Simulation summary

InGaZnO<sub>4</sub> (amorphous, quench rate = 270 K/ps), H atom (neighbours Ga at 1.58 Å (which has 3 O); nearest O at 2.78 and 2.79 Å) at an O vacancy holding one H (charge +1; as H on metal; the missing O was bonded to 2 In and 1 Ga; nearest metals Ga at 1.9 Å, In at 2.1 Å, In at 2.5 Å, Ga at 3.5 Å and In at 3.5 Å) by HSE06 on r2SCAN geometries (remark: such values missed their lab check, which had only other elements; a learned potential made the glass) → ²H NMR quadrupolar coupling parameter C_Q 0.072 MHz, asymmetry parameter of the nuclear quadrupole interaction 0.08